Compound	Space group	Case	Functional	Relative volume variation [%]
Co$_{2}$Ru$_{10}$Mo$_{3}$Ta	I4/mmm	at a pressure of 7.5 GPa	r²SCAN	-2.295